Relaxed structures from a DFT study of these cases:
- an O vacancy with added F near the interface of amorphous La2O3 on amorphous SiO2
- an O vacancy near the interface of amorphous La2O3 on amorphous SiO2

They can include metastable forms and reference structures, such as a clean host or a free molecule. Learned potentials proposed many of the starting structures, and made any amorphous part.

A periodic cell (FLa36O123Si35, net moment 1 μB), relaxed in r2SCAN:
195
Lattice="11 0 0 0 11 0 0 0 26.0342" pbc="T T T"
O 4.545 5.775 0.011
Si 1.36 3.889 0.069
La 4.883 10.45 0.053
O 5.723 8.096 0.264
O 0.922 8.194 0.342
La 1.326 0.858 0.47
O 7.395 10.842 0.558
O 9.957 0.439 0.806
La 8.715 2.982 0.788
O 2.732 3.339 0.82
O 0.117 3.288 0.915
La 10.319 6.433 0.925
O 3 10.423 1.084
La 2.799 7.045 1.39
O 6.081 3.266 1.522
O 8.779 4.966 2.203
La 7.24 8.989 2.43
O 5.371 10.557 2.421
O 0.9 6.11 2.603
O 9.511 8.293 2.593
La 6.443 5.329 2.758
O 1.282 0.902 2.913
O 8.575 2.021 2.859
O 4.089 5.732 2.923
La 10.047 0.02 3.278
La 2.7 3.833 3.305
La 6.317 1.549 3.401
O 2.709 8.288 3.398
La 3.127 10.596 3.479
O 6.393 7.494 3.984
O 4.003 2.183 4.105
La 9.592 3.897 4.267
La 0.184 7.558 4.255
O 7.902 10.259 4.355
O 6.908 4.04 4.513
O 0.986 3.646 4.855
O 0.335 9.847 4.918
O 10.123 1.624 5.027
La 4.01 7.149 4.968
O 3.576 4.919 5.596
O 6.307 1.421 5.733
La 1.267 1.481 5.735
O 10.02 5.756 5.655
La 7.458 8.514 6.001
O 3.004 10.639 5.977
O 1.812 7.341 6.119
La 5.319 3.479 6.179
La 8.442 0.997 6.425
La 1.449 5.08 6.761
O 5.289 8.153 6.83
La 1.241 9.414 7.091
O 8.756 3.121 7.498
O 9.171 8.056 7.528
O 7.367 10.264 7.627
La 4.836 10.5 7.642
O 1.523 2.724 7.689
O 10.562 0.204 7.774
La 8.87 5.693 7.861
O 6.295 4.973 8.048
O 5.014 1.98 8.26
O 10.953 5.191 8.62
O 2.774 9.945 8.678
O 2.929 5.277 8.863
La 4.841 6.732 9.027
La 10.543 2.704 9.103
La 9.172 9.835 9.104
La 7.021 2.955 9.214
La 3.172 2.832 9.383
O 5.189 9.082 9.782
O 8.791 1.328 9.976
O 8.623 4.423 10.109
F 0.315 8.786 10.444
La 1.237 5.863 10.489
O 1.147 3.541 10.721
La 2.972 9.781 10.89
O 2.706 1.155 10.991
O 6.037 6.497 11.123
O 3.141 7.232 11.095
O 6.523 2.459 11.532
O 4.131 3.799 11.536
O 8.582 9.904 11.472
La 6.479 8.775 11.617
La 8.069 5.376 12.036
La 8.503 1.181 12.212
Si 5.385 3.2 12.402
O 5.01 10.545 12.367
La 2.021 2.522 12.613
O 10.676 6.277 12.647
La 10.205 8.755 12.713
La 4.262 6.099 12.779
O 10.981 1.421 12.97
O 1.533 9.63 13.043
O 8.854 3.398 13.234
O 5.995 4.459 13.198
O 1.928 5.027 13.166
O 4.652 2.075 13.376
O 8.201 7.618 13.416
Si 4.811 0.464 13.653
Si 0.578 5.623 13.829
O 5.685 7.739 13.859
O 9.518 10.652 14.073
O 3.374 0.151 14.352
Si 10.609 0.777 14.425
Si 2.072 10.173 14.451
O 6.132 0.337 14.622
Si 7.108 7.749 14.617
Si 9.462 3.503 14.713
O 10.758 4.507 14.692
O 0.978 6.832 14.901
O 0.934 0.129 15.155
O 9.967 2.046 15.271
O 3.547 6.35 15.42
O 2.538 8.899 15.358
O 7.334 9.126 15.456
O 8.292 4.084 15.7
O 7.375 6.567 15.702
Si 2.252 7.364 15.738
Si 6.703 10.525 15.913
O 5.644 4.718 16.203
Si 7.239 5.116 16.368
Si 4.243 5.4 16.602
O 7.812 0.395 16.712
O 5.438 10.278 16.897
O 3.104 4.3 16.955
O 2.099 7.329 17.352
O 0.969 2.886 17.741
O 4.485 6.394 17.86
O 7.604 5.164 17.963
Si 8.284 1.155 18.05
O 9.894 1.337 18.128
O 7.564 2.598 18.19
Si 2.379 3.534 18.183
Si 3.342 7.423 18.406
Si 5.187 9.89 18.437
O 3.925 8.904 18.522
O 3.409 2.378 18.638
Si 10.753 2.553 18.767
O 9.761 3.833 18.926
Si 8.139 3.949 18.89
O 6.535 9.177 19.037
O 4.834 0.229 19.278
O 7.861 0.368 19.388
O 1.967 4.54 19.395
Si 3.763 1.308 19.795
O 2.864 6.943 19.846
Si 7.599 9.922 20.017
O 0.371 2.178 20.227
O 9.041 9.21 20.249
O 2.426 0.534 20.274
O 7.609 4.076 20.412
Si 2.513 5.535 20.543
O 4.399 2.169 21.017
Si 1.099 1.007 21.091
O 3.856 4.829 21.094
O 0.327 8.207 21.215
O 0.038 10.803 21.18
Si 10.252 9.409 21.334
O 6.807 10.111 21.406
O 1.489 5.931 21.745
Si 4.396 3.536 21.878
Si 7.451 3.818 21.993
Si 1.334 7.482 22.263
O 2.859 8.092 22.256
O 5.877 3.86 22.396
O 1.633 1.541 22.524
O 8.015 2.36 22.463
O 8.157 4.997 22.822
O 9.542 9.401 22.775
Si 6.296 10.087 22.904
O 4.743 9.689 23.122
O 3.488 3.337 23.206
Si 3.864 8.361 23.473
O 6.377 0.556 23.576
Si 2.449 2.183 23.776
O 4.904 7.183 23.829
O 0.816 7.76 23.765
O 7.163 9.028 23.761
Si 7.569 1.648 23.865
O 8.982 7.122 24.04
Si 8.745 8.698 23.964
Si 8.312 5.658 24.29
O 8.809 0.835 24.538
O 1.347 2.971 24.688
O 0.955 10.335 24.74
O 3.368 1.316 24.785
O 3.032 8.655 24.847
O 7.013 2.711 24.913
O 6.861 5.926 25.007
Si 1.323 8.82 24.957
O 9.223 4.88 25.321
Si 5.528 6.821 25.313
O 9.174 9.304 25.397
La 4.876 3.498 25.684
O 1.372 5.466 25.931
Si 8.832 10.84 25.868

A periodic cell (FLa36O123Si35, net moment 1 μB), relaxed in r2SCAN:
195
Lattice="11 0 0 0 11 0 0 0 26.0342" pbc="T T T"
O 4.53 5.784 0.003
La 4.893 10.46 0.023
Si 1.36 3.886 0.074
O 5.718 8.102 0.255
O 0.915 8.198 0.322
La 1.327 0.847 0.458
O 7.397 10.84 0.536
O 9.954 0.446 0.804
La 8.719 2.979 0.806
O 2.737 3.337 0.818
O 0.121 3.279 0.923
La 10.321 6.44 0.939
O 3.008 10.4 1.054
La 2.795 7.077 1.377
O 6.066 3.284 1.534
O 8.788 4.967 2.217
La 7.245 9.016 2.419
O 5.377 10.59 2.396
O 0.908 6.127 2.602
O 9.516 8.31 2.603
La 6.447 5.354 2.753
O 1.273 0.857 2.891
O 8.562 2.02 2.882
O 4.095 5.771 2.912
La 10.05 0.014 3.278
La 2.719 3.889 3.287
La 6.303 1.576 3.416
O 2.672 8.303 3.398
La 3.155 10.595 3.44
O 6.377 7.515 3.964
O 3.926 2.172 4.125
La 9.603 3.914 4.282
La 0.203 7.575 4.278
O 7.885 10.283 4.334
O 6.887 4.054 4.505
O 1.005 3.696 4.827
O 10.182 1.646 5.011
La 3.991 7.182 4.971
O 0.281 9.843 4.977
La 1.35 1.522 5.639
O 3.589 4.952 5.593
O 6.292 1.437 5.741
O 10.02 5.771 5.674
O 3.041 10.607 5.924
La 7.422 8.494 5.985
La 5.332 3.522 6.203
O 1.807 7.374 6.164
La 8.467 0.984 6.375
La 1.466 5.085 6.78
O 5.272 8.156 6.811
La 1.284 9.49 7.129
O 8.759 3.09 7.473
O 1.526 2.677 7.647
O 8.949 7.977 7.627
O 7.348 10.296 7.581
La 4.866 10.561 7.568
O 10.481 0.146 7.81
La 8.874 5.654 7.893
O 6.33 4.979 8.032
O 5.021 1.995 8.245
O 10.981 5.131 8.634
O 2.829 10.219 8.694
O 2.961 5.191 8.851
La 4.843 6.701 9.023
La 10.54 2.642 9.073
La 9.068 9.821 9.107
La 7.027 2.92 9.214
La 3.151 2.72 9.387
O 5.234 9.055 9.768
O 8.755 1.318 9.972
O 8.641 4.381 10.09
La 1.299 5.761 10.489
O 1.153 3.44 10.716
F 8.799 7.449 10.689
La 3.101 9.804 10.873
O 3.181 7.199 11.04
O 2.791 1.129 11.09
O 6.06 6.472 11.087
O 6.527 2.476 11.521
O 4.122 3.794 11.532
O 8.588 9.953 11.511
La 6.549 8.727 11.605
La 8.111 5.39 12.001
La 8.496 1.192 12.224
O 5.142 10.561 12.336
Si 5.386 3.21 12.392
O 10.679 6.26 12.642
La 2.032 2.497 12.653
La 10.163 8.731 12.739
La 4.277 6.094 12.762
O 10.967 1.411 12.958
O 1.519 9.584 12.994
O 1.934 5.016 13.14
O 8.857 3.414 13.24
O 5.997 4.473 13.185
O 4.68 2.077 13.377
O 8.207 7.613 13.476
Si 4.857 0.463 13.619
Si 0.588 5.61 13.818
O 5.687 7.748 13.839
O 9.536 10.625 14.103
O 3.398 0.103 14.249
Si 10.62 0.765 14.417
Si 2.085 10.144 14.386
O 6.14 0.348 14.637
Si 7.087 7.748 14.644
Si 9.475 3.501 14.714
O 10.785 4.488 14.69
O 0.994 6.816 14.888
O 0.978 0.131 15.104
O 9.976 2.037 15.263
O 2.56 8.881 15.308
O 3.563 6.328 15.408
O 7.299 9.12 15.493
O 8.315 4.095 15.712
O 7.324 6.564 15.729
Si 2.271 7.353 15.714
Si 6.693 10.535 15.93
O 5.646 4.677 16.214
Si 7.236 5.102 16.378
Si 4.249 5.379 16.597
O 7.813 0.393 16.727
O 5.421 10.314 16.912
O 3.102 4.288 16.952
O 2.115 7.337 17.328
O 0.97 2.875 17.743
O 4.49 6.381 17.85
O 7.601 5.161 17.973
Si 8.285 1.155 18.061
O 9.894 1.335 18.134
O 7.565 2.598 18.202
Si 2.383 3.519 18.181
Si 3.351 7.416 18.391
Si 5.188 9.893 18.446
O 3.937 8.894 18.522
O 3.412 2.362 18.635
Si 10.754 2.552 18.771
O 9.764 3.833 18.93
Si 8.141 3.949 18.899
O 6.544 9.18 19.026
O 4.834 0.217 19.31
O 7.864 0.372 19.403
O 1.974 4.523 19.396
Si 3.761 1.304 19.805
O 2.858 6.935 19.826
Si 7.607 9.917 20.013
O 0.368 2.177 20.232
O 9.051 9.207 20.236
O 2.422 0.533 20.281
O 7.614 4.081 20.422
Si 2.518 5.53 20.534
O 4.393 2.174 21.023
Si 1.095 1.007 21.097
O 3.866 4.836 21.09
O 0.339 8.208 21.196
O 0.035 10.804 21.19
Si 10.257 9.403 21.326
O 6.816 10.088 21.405
O 1.494 5.927 21.734
Si 4.395 3.543 21.879
Si 7.452 3.821 22.001
Si 1.341 7.48 22.245
O 2.869 8.087 22.24
O 5.876 3.86 22.404
O 1.631 1.546 22.527
O 8.016 2.364 22.468
O 8.155 4.998 22.836
O 9.543 9.376 22.764
Si 6.304 10.08 22.901
O 4.749 9.686 23.119
O 3.482 3.351 23.205
Si 3.87 8.355 23.461
O 6.384 0.552 23.567
O 0.818 7.759 23.746
Si 2.449 2.191 23.775
O 4.912 7.18 23.818
O 7.168 9.026 23.768
Si 7.573 1.645 23.867
Si 8.75 8.691 23.966
O 8.98 7.116 24.063
Si 8.309 5.652 24.307
O 8.821 0.832 24.524
O 1.345 2.972 24.691
O 0.959 10.336 24.719
O 3.373 1.323 24.779
O 3.03 8.647 24.83
O 7.015 2.696 24.926
Si 1.323 8.819 24.937
O 6.854 5.917 25.02
O 9.217 4.874 25.339
Si 5.523 6.824 25.309
O 9.19 9.307 25.392
La 4.878 3.509 25.681
O 1.368 5.465 25.941
Si 8.839 10.842 25.856

A periodic cell (FLa36O123Si35, charge +1), relaxed in r2SCAN:
195
Lattice="11 0 0 0 11 0 0 0 26.0342" pbc="T T T"
O 4.531 5.793 0.011
La 4.916 10.461 0.021
Si 1.362 3.889 0.066
O 5.723 8.104 0.273
O 0.922 8.204 0.315
La 1.345 0.847 0.45
O 7.416 10.835 0.558
O 9.97 0.456 0.808
La 8.727 2.978 0.779
O 2.741 3.351 0.814
O 0.124 3.296 0.929
La 10.331 6.441 0.877
O 3.03 10.4 1.063
La 2.807 7.099 1.355
O 6.045 3.307 1.545
O 8.794 4.98 2.184
O 5.393 10.61 2.42
La 7.26 9.031 2.46
O 0.919 6.127 2.569
O 9.529 8.334 2.586
La 6.462 5.376 2.746
O 1.289 0.872 2.902
O 8.561 2.035 2.886
O 4.115 5.807 2.922
La 10.066 0.038 3.269
La 2.735 3.931 3.259
La 6.29 1.623 3.391
O 2.679 8.313 3.396
La 3.169 10.597 3.434
O 6.399 7.53 4.021
O 3.901 2.209 4.161
La 9.644 3.938 4.202
La 0.212 7.588 4.21
O 7.936 10.254 4.402
O 6.886 4.077 4.51
O 1.015 3.751 4.804
O 0.303 9.857 4.945
O 10.209 1.685 5.016
La 4.015 7.195 4.965
La 1.394 1.573 5.594
O 3.594 4.986 5.607
O 9.976 5.811 5.641
O 6.297 1.456 5.722
La 7.449 8.479 6.045
O 3.058 10.633 5.956
O 1.801 7.386 6.136
La 5.318 3.517 6.193
La 8.455 0.996 6.329
La 1.465 5.125 6.76
O 5.3 8.161 6.865
La 1.313 9.5 7.054
O 1.572 2.718 7.633
O 8.752 3.052 7.564
O 7.392 10.322 7.594
La 4.877 10.549 7.631
O 10.536 0.196 7.843
La 8.834 5.581 7.813
O 8.849 7.913 7.866
O 6.285 4.942 8.054
O 5.047 1.978 8.291
O 10.954 5.151 8.614
O 2.81 10.018 8.695
O 2.944 5.293 8.863
La 10.599 2.617 9.047
La 4.872 6.75 9.029
La 9.145 9.886 9.119
La 7.037 2.928 9.259
La 3.187 2.838 9.37
O 5.235 9.118 9.807
O 8.831 1.317 10.069
O 8.55 4.534 10.134
La 1.246 5.855 10.459
F 0.161 8.497 10.501
O 1.153 3.522 10.694
La 3.027 9.813 10.892
O 2.719 1.167 10.991
O 6.151 6.555 11.113
O 3.201 7.241 11.083
O 4.156 3.803 11.526
O 8.613 9.761 11.475
O 6.546 2.447 11.585
La 6.444 8.806 11.69
La 8.045 5.308 12.132
La 8.513 1.139 12.272
Si 5.383 3.192 12.417
O 4.991 10.569 12.395
La 2.008 2.529 12.6
O 10.629 6.259 12.628
La 4.254 6.1 12.775
La 10.246 8.74 12.816
O 10.993 1.404 13.011
O 1.551 9.653 13.035
O 1.913 5.047 13.11
O 5.988 4.462 13.209
O 8.846 3.331 13.272
O 4.634 2.09 13.398
O 8.197 7.597 13.415
Si 4.806 0.484 13.689
Si 0.562 5.615 13.797
O 5.681 7.716 13.877
O 9.526 10.645 14.103
O 3.378 0.158 14.393
Si 10.627 0.764 14.469
Si 2.089 10.164 14.461
O 6.146 0.348 14.626
Si 7.11 7.735 14.63
Si 9.476 3.477 14.743
O 10.771 4.482 14.662
O 0.964 6.836 14.856
O 0.936 0.082 15.188
O 9.992 2.033 15.315
O 2.561 8.863 15.322
O 3.527 6.304 15.39
O 7.338 9.13 15.436
O 8.311 4.092 15.707
O 7.387 6.562 15.714
Si 2.248 7.336 15.714
Si 6.714 10.527 15.921
O 5.653 4.709 16.189
Si 7.243 5.109 16.383
Si 4.241 5.375 16.588
O 7.83 0.39 16.712
O 3.112 4.271 16.947
O 5.447 10.279 16.896
O 2.09 7.309 17.325
O 0.963 2.88 17.74
O 4.481 6.39 17.826
O 7.601 5.156 17.974
Si 8.287 1.147 18.062
O 9.895 1.326 18.147
O 7.566 2.591 18.193
Si 2.382 3.513 18.18
Si 3.337 7.414 18.38
Si 5.184 9.879 18.435
O 3.917 8.897 18.487
O 3.403 2.349 18.631
Si 10.755 2.548 18.777
O 9.76 3.826 18.936
Si 8.138 3.94 18.902
O 6.529 9.159 19.033
O 4.829 0.209 19.287
O 7.845 0.354 19.388
O 1.981 4.526 19.388
Si 3.758 1.291 19.799
O 2.869 6.934 19.823
Si 7.599 9.902 20.01
O 0.38 2.177 20.233
O 9.048 9.2 20.23
O 2.423 0.517 20.283
O 7.599 4.071 20.42
Si 2.524 5.529 20.53
O 4.391 2.163 21.016
Si 1.097 0.998 21.096
O 3.869 4.83 21.087
O 0.346 8.21 21.19
O 0.026 10.804 21.186
Si 10.256 9.398 21.318
O 6.818 10.079 21.406
O 1.501 5.93 21.731
Si 4.392 3.531 21.873
Si 7.444 3.824 22.001
Si 1.348 7.483 22.239
O 2.878 8.086 22.242
O 5.87 3.843 22.412
O 1.633 1.531 22.53
O 8.026 2.378 22.483
O 8.132 5.021 22.824
O 9.542 9.363 22.758
Si 6.311 10.078 22.904
O 4.756 9.689 23.133
O 3.476 3.344 23.201
Si 3.878 8.355 23.463
O 6.395 0.55 23.569
O 0.821 7.766 23.74
Si 2.449 2.181 23.772
O 4.925 7.185 23.828
O 7.174 9.028 23.78
Si 7.577 1.649 23.872
Si 8.756 8.692 23.97
O 8.985 7.116 24.096
Si 8.303 5.651 24.301
O 8.825 0.846 24.543
O 1.345 2.957 24.696
O 0.972 10.344 24.721
O 3.379 1.323 24.784
O 3.036 8.645 24.833
O 7.009 2.691 24.938
Si 1.33 8.824 24.927
O 6.857 5.913 25.038
O 9.22 4.853 25.313
Si 5.53 6.829 25.32
O 9.209 9.316 25.39
La 4.877 3.524 25.659
O 1.371 5.467 25.915
Si 8.853 10.843 25.865

A periodic cell (FLa36O123Si35, charge +1), relaxed in r2SCAN:
195
Lattice="11 0 0 0 11 0 0 0 26.0342" pbc="T T T"
La 4.931 10.456 0.006
Si 1.348 3.889 0.094
O 5.709 8.099 0.261
O 0.913 8.209 0.298
La 1.345 0.831 0.437
O 7.412 10.833 0.546
O 9.966 0.455 0.8
La 8.717 2.979 0.779
O 2.73 3.349 0.834
La 10.328 6.459 0.902
O 0.109 3.291 0.954
O 3.042 10.384 1.039
La 2.797 7.113 1.353
O 6.007 3.309 1.574
O 8.781 5.002 2.174
O 5.407 10.617 2.415
La 7.272 9.05 2.469
O 0.88 6.137 2.605
O 9.57 8.424 2.648
La 6.468 5.374 2.781
O 1.276 0.832 2.875
O 8.559 2.031 2.878
O 4.134 5.867 2.905
La 10.075 0.032 3.266
La 2.802 3.96 3.267
La 6.304 1.623 3.427
O 2.634 8.324 3.392
La 3.188 10.604 3.413
O 6.436 7.539 4.024
La 9.745 3.977 4.148
O 3.855 2.179 4.192
La 0.272 7.648 4.266
O 7.928 10.295 4.393
O 6.871 4.017 4.511
O 1.081 3.748 4.787
O 10.238 1.736 4.979
La 4.042 7.285 4.974
O 0.339 9.922 5.071
La 1.41 1.564 5.559
O 3.663 5.046 5.572
O 10.006 5.825 5.61
O 6.241 1.392 5.784
O 3.233 10.429 5.874
La 7.513 8.475 6.049
La 5.338 3.556 6.232
O 1.854 7.448 6.214
La 8.485 1.035 6.298
La 1.558 5.119 6.762
O 5.38 8.151 6.857
La 1.452 9.588 7.136
O 8.759 3.062 7.55
La 5.013 10.669 7.48
O 1.607 2.712 7.565
O 7.511 10.34 7.577
O 10.596 0.308 7.787
La 8.898 5.591 7.793
O 8.89 7.912 7.886
O 6.382 4.987 8
O 5.131 2.066 8.28
O 0.013 5.092 8.588
O 2.959 10.823 8.669
O 3.011 5.273 8.775
La 10.621 2.604 8.982
La 4.922 6.696 8.969
La 9.297 9.905 9.072
La 7.071 2.975 9.266
La 3.134 2.393 9.361
F 0.715 8.897 9.682
O 5.144 9.092 9.752
O 8.861 1.303 10.048
O 8.587 4.565 10.141
La 1.4 5.706 10.392
O 1.209 3.392 10.665
La 3.008 9.809 10.752
O 3.238 7.193 11.022
O 6.196 6.568 11.088
O 2.739 1.058 11.228
O 8.747 9.679 11.445
O 4.145 3.744 11.459
O 6.552 2.406 11.56
La 6.462 8.813 11.588
La 8.069 5.325 12.127
La 8.53 1.139 12.233
O 5.022 10.542 12.341
Si 5.375 3.168 12.363
O 10.64 6.33 12.574
La 2.014 2.537 12.666
La 4.279 6.101 12.728
O 10.968 1.393 13.005
La 10.196 8.763 12.989
O 1.526 9.589 12.982
O 5.982 4.452 13.14
O 1.908 5.069 13.053
O 8.826 3.31 13.264
O 4.647 2.079 13.375
O 8.181 7.596 13.442
Si 4.801 0.464 13.626
Si 0.561 5.652 13.732
O 5.659 7.757 13.817
O 9.468 10.69 14.154
O 3.36 0.143 14.313
Si 2.086 10.136 14.387
Si 10.614 0.784 14.474
O 6.118 0.327 14.599
O 10.755 4.516 14.583
Si 7.058 7.75 14.619
Si 9.476 3.494 14.722
O 0.961 6.85 14.819
O 0.924 0.04 15.133
O 10.036 2.077 15.323
O 2.579 8.854 15.269
O 3.523 6.282 15.356
O 7.305 9.129 15.446
O 8.319 4.129 15.686
O 7.3 6.567 15.702
Si 2.257 7.332 15.673
Si 6.688 10.54 15.907
O 5.635 4.671 16.174
Si 7.218 5.109 16.369
Si 4.226 5.352 16.562
O 7.812 0.412 16.683
O 3.091 4.255 16.923
O 5.434 10.311 16.902
O 2.09 7.311 17.283
O 0.95 2.867 17.731
O 4.467 6.373 17.797
Si 8.264 1.156 18.042
O 7.579 5.161 17.959
O 9.873 1.33 18.137
O 7.548 2.602 18.178
Si 2.367 3.504 18.167
Si 3.33 7.407 18.348
Si 5.17 9.884 18.433
O 3.912 8.887 18.457
O 3.391 2.348 18.628
Si 10.735 2.551 18.766
O 9.745 3.835 18.912
Si 8.122 3.948 18.89
O 6.511 9.161 19.034
O 4.799 0.199 19.301
O 7.816 0.359 19.362
O 1.965 4.527 19.365
Si 3.737 1.294 19.805
O 2.853 6.933 19.789
Si 7.586 9.911 20
O 0.352 2.19 20.228
O 9.038 9.217 20.219
O 2.395 0.533 20.29
O 7.596 4.076 20.413
Si 2.508 5.532 20.506
O 4.371 2.169 21.019
Si 1.071 1.019 21.102
O 3.85 4.833 21.069
O 0.342 8.232 21.173
O 0.001 10.825 21.196
Si 10.243 9.41 21.312
O 6.816 10.1 21.402
O 1.481 5.938 21.701
Si 4.374 3.543 21.868
Si 7.431 3.829 21.996
Si 1.339 7.489 22.217
O 2.874 8.08 22.221
O 5.855 3.857 22.397
O 1.604 1.565 22.532
O 8.003 2.378 22.478
O 8.124 5.014 22.829
O 9.53 9.356 22.75
Si 6.3 10.086 22.896
O 4.745 9.691 23.113
O 3.458 3.367 23.197
Si 3.873 8.352 23.444
O 6.378 0.554 23.573
O 0.813 7.762 23.72
Si 2.431 2.206 23.773
O 4.927 7.189 23.808
O 7.162 9.039 23.776
Si 7.562 1.652 23.871
Si 8.742 8.692 23.965
O 8.962 7.116 24.091
Si 8.291 5.649 24.307
O 8.815 0.849 24.534
O 1.332 2.975 24.712
O 0.968 10.34 24.699
O 3.364 1.341 24.776
O 3.028 8.636 24.812
O 6.997 2.692 24.943
Si 1.324 8.82 24.907
O 6.84 5.9 25.038
O 9.214 4.861 25.323
Si 5.513 6.825 25.306
O 9.203 9.316 25.382
La 4.862 3.525 25.672
Si 8.849 10.845 25.856
O 1.355 5.469 25.955
O 4.494 5.795 26.014

A periodic cell (FLa36O123Si35, charge +1), relaxed in r2SCAN:
195
Lattice="11 0 0 0 11 0 0 0 26.0342" pbc="T T T"
O 4.604 5.726 0.03
La 4.926 10.414 0.026
Si 1.359 3.862 0.072
O 5.757 8.065 0.259
La 1.314 0.837 0.403
O 0.968 8.152 0.364
O 7.396 10.805 0.55
La 8.716 2.936 0.747
O 9.958 0.405 0.798
O 2.731 3.332 0.834
O 0.112 3.263 0.914
La 10.329 6.401 0.881
O 3.038 10.464 1.081
La 2.817 6.911 1.384
O 6.056 3.164 1.553
O 8.775 4.942 2.158
La 7.26 8.92 2.391
O 5.395 10.484 2.427
O 0.88 6.05 2.593
O 9.56 8.345 2.633
O 1.288 0.865 2.836
O 8.62 1.98 2.829
La 6.467 5.218 2.761
O 4.109 5.631 2.942
La 2.77 3.653 3.333
La 10.075 10.998 3.274
O 2.755 8.232 3.384
La 3.106 10.579 3.371
La 6.392 1.427 3.464
O 6.453 7.424 3.984
O 3.992 1.919 4.13
La 9.729 3.843 4.161
La 0.267 7.567 4.199
O 7.892 10.28 4.315
O 6.931 3.874 4.508
O 1.049 3.538 4.842
La 4.074 7.078 4.935
O 10.12 1.594 5.038
O 0.493 9.865 4.958
O 3.642 4.823 5.602
O 10.105 5.703 5.595
O 6.247 1.236 5.889
La 1.23 1.345 5.91
La 7.498 8.569 5.963
O 1.889 7.305 6.08
La 5.396 3.454 6.212
La 8.517 1.036 6.522
La 1.458 5.048 6.684
O 5.344 8.216 6.789
O 2.836 10.662 6.867
La 1.107 9.201 7.216
O 8.742 3.178 7.5
O 9.26 8.069 7.454
La 5.07 10.698 7.623
O 10.592 0.203 7.668
O 1.479 2.791 7.732
La 8.905 5.711 7.729
O 7.477 10.25 7.731
O 6.281 5.036 8.004
O 5.05 2.077 8.318
O 10.959 5.281 8.541
O 2.921 5.444 8.818
La 4.821 6.804 8.927
La 10.567 2.868 9.194
La 7.05 3.051 9.243
La 9.358 9.78 9.153
La 3.168 2.995 9.355
O 0.827 8.942 9.694
O 4.803 9.316 9.653
O 8.857 1.417 9.973
O 8.659 4.525 10.056
La 1.172 6.155 10.377
F 9.29 7.494 10.642
O 1.16 3.767 10.719
O 2.543 1.225 10.806
La 2.715 9.845 10.849
O 6.11 6.727 10.964
O 3.142 7.342 11.136
O 8.453 9.967 11.427
O 6.506 2.459 11.518
O 4.152 3.869 11.475
La 6.308 8.952 11.544
La 8.142 5.546 11.968
La 8.505 1.265 12.19
Si 5.395 3.27 12.359
O 4.855 10.625 12.361
La 1.994 2.647 12.549
O 10.731 6.367 12.661
La 10.087 8.793 12.714
La 4.233 6.163 12.758
O 0.008 1.492 12.96
O 1.46 9.693 13.001
O 8.873 3.525 13.149
O 6.033 4.564 13.077
O 1.98 5.085 13.231
O 4.614 2.18 13.342
O 8.155 7.681 13.4
Si 4.712 0.564 13.643
Si 0.613 5.691 13.848
O 5.641 7.84 13.766
O 9.471 10.734 13.99
O 3.242 0.304 14.304
Si 10.57 0.843 14.396
Si 2.004 10.242 14.418
O 6.013 0.402 14.625
Si 7.037 7.825 14.579
Si 9.442 3.597 14.651
O 10.764 4.564 14.67
O 0.982 6.897 14.927
O 0.835 0.127 15.157
O 9.889 2.115 15.201
O 2.549 8.973 15.285
O 3.561 6.43 15.411
O 7.275 9.211 15.389
O 8.264 4.191 15.618
O 7.273 6.651 15.676
Si 2.269 7.449 15.727
Si 6.623 10.584 15.897
O 5.616 4.756 16.175
Si 7.205 5.183 16.335
Si 4.224 5.451 16.593
O 7.745 0.441 16.689
O 3.074 4.36 16.934
O 5.382 10.284 16.892
O 2.119 7.444 17.337
O 0.968 2.902 17.712
O 7.596 5.203 17.924
O 4.472 6.431 17.86
Si 8.262 1.193 18.019
O 9.874 1.374 18.055
O 7.544 2.637 18.152
Si 2.376 3.555 18.156
Si 3.339 7.466 18.419
Si 5.192 9.922 18.45
O 3.425 2.406 18.586
O 3.943 8.931 18.6
Si 10.739 2.574 18.724
O 9.752 3.86 18.881
Si 8.13 3.982 18.853
O 6.563 9.224 19.011
O 4.856 0.275 19.274
O 7.884 0.408 19.374
O 1.967 4.526 19.395
Si 3.768 1.351 19.763
O 2.814 6.952 19.829
Si 7.625 9.959 20
O 2.426 0.579 20.233
O 0.336 2.179 20.189
O 9.062 9.241 20.242
O 7.611 4.083 20.385
Si 2.499 5.54 20.532
O 4.384 2.215 20.993
Si 1.098 1.032 21.056
O 3.86 4.872 21.091
O 0.341 8.21 21.229
O 0.064 10.81 21.18
Si 10.273 9.419 21.33
O 6.824 10.128 21.391
O 1.474 5.915 21.74
Si 4.397 3.572 21.864
Si 7.455 3.811 21.964
Si 1.338 7.461 22.267
O 2.871 8.055 22.266
O 7.997 2.342 22.444
O 5.884 3.874 22.379
O 1.633 1.576 22.491
O 8.182 4.975 22.799
O 9.564 9.402 22.774
Si 6.313 10.058 22.887
O 4.766 9.646 23.121
O 3.495 3.363 23.2
Si 3.885 8.32 23.475
O 6.384 0.518 23.588
Si 2.458 2.198 23.744
O 7.183 8.989 23.731
Si 7.567 1.628 23.848
O 4.918 7.137 23.838
O 0.836 7.716 23.782
Si 8.766 8.671 23.944
O 9.021 7.097 24.026
Si 8.346 5.632 24.264
O 8.81 0.825 24.539
O 1.354 2.958 24.688
O 0.971 10.28 24.741
O 3.373 1.319 24.751
O 7.01 2.688 24.902
O 3.063 8.624 24.857
O 6.907 5.909 25.001
Si 1.354 8.769 24.968
O 9.256 4.844 25.293
Si 5.566 6.783 25.311
O 9.176 9.274 25.39
La 4.875 3.438 25.683
O 1.369 5.44 25.923
Si 8.834 10.81 25.856
